First-principles data

HfNbGe4 (F222, #22) / DFT (PBE) / mean density of states in a window of roughly ±0.2 eV centred on EF 0.320 states/eV per atom
CuCdS2 (P-4m2, #115), at 6 GPa / DFT (PBE) / mean density of states in a window of roughly ±0.2 eV centred on EF 0.699 states/eV per atom / Fermi velocity averaged over the Fermi surface 3.274 10⁵ m/s
LaIrGe (I41md, #109), +0.8% uniaxial strain along [001] / r2SCAN meta-GGA / mean density of states in a window of roughly ±0.2 eV centred on EF 0.445 states/eV per atom / strain energy 0.779 meV per atom / uniaxial normal stress (compression negative) 0.903 GPa
AuCu3-type ScIn3 (Pm-3m, #221) / DFT-LDA / mean density of states in a window of roughly ±0.2 eV centred on EF 0.500 states/eV per atom / Hill-averaged shear modulus GH 31.50 GPa / aggregate Young's modulus Y (VRH) 82.81 GPa / C11 118.6 GPa / C12 52.35 GPa / C44 30.46 GPa
rock-salt titanium(III) nitride, -3.6% uniaxial strain along [111], other dimensions held / WC / mean density of states in a window of roughly ±0.2 eV centred on EF 0.401 states/eV per atom / Fermi velocity averaged over the Fermi surface 7.258 10⁵ m/s
Co2OTe (P21/m) / DFT (PBE) / mean density of states in a window of roughly ±0.2 eV centred on EF 0.980 states/eV per atom / largest local spin magnetic moment μ_spin 1.845 μB
RbScNiN2 (P-4m2, #115) / r2SCAN meta-GGA / mean density of states in a window of roughly ±0.2 eV centred on EF 0.122 states/eV per atom
WPt (P4/mmm), -4.5% uniaxial strain along [110], other dimensions held / optB88-vdW / mean density of states in a window of roughly ±0.2 eV centred on EF 0.661 states/eV per atom / Fermi velocity averaged over the Fermi surface 4.947 10⁵ m/s / strain energy 42.72 meV per atom / uniaxial normal stress (compression negative) -20.38 GPa
Ga2B2N3P (Pmm2, #25), at 2 GPa / vdW-DF-cx / mean density of states in a window of roughly ±0.2 eV centred on EF 0.186 states/eV per atom
vanadium(IV) selenide, 2D sheet / r2SCAN meta-GGA / mean density of states in a window of roughly ±0.2 eV centred on EF 0.432 states/eV per atom / spin polarization near the Fermi level 82.17 % / largest local spin magnetic moment μ_spin 1.296 μB
ZrVS2Se2, sheet / DFT (PBEsol) / mean density of states in a window of roughly ±0.2 eV centred on EF 0.521 states/eV per atom / spin polarization near the Fermi level 60.26 %
LaPd5 (P6/mmm, #191) / DFT-LDA / mean density of states in a window of roughly ±0.2 eV centred on EF 0.803 states/eV per atom
ordered NiSn0.75Si0.25 (Pm, #6), +1.5% biaxial strain in the (010) plane / rSCAN / mean density of states in a window of roughly ±0.2 eV centred on EF 0.314 states/eV per atom
In2SbBr (P-6m2, #187), at 4 GPa / PBEsol+D3(BJ) / mean density of states in a window of roughly ±0.2 eV centred on EF 0.374 states/eV per atom
ZrWGa6 (C2/m, #12), -2% biaxial strain in the (010) plane / DFT (PBE) / mean density of states in a window of roughly ±0.2 eV centred on EF 0.409 states/eV per atom / strain energy 9.164 meV per atom / average in-plane normal stress (+ tensile, − compressive) -4.377 GPa
InGaNAs (P3m1), +1.6% biaxial strain in the (0001) plane / PBE+D3 / mean density of states in a window of roughly ±0.2 eV centred on EF 0.299 states/eV per atom / Fermi velocity averaged over the Fermi surface 4.036 10⁵ m/s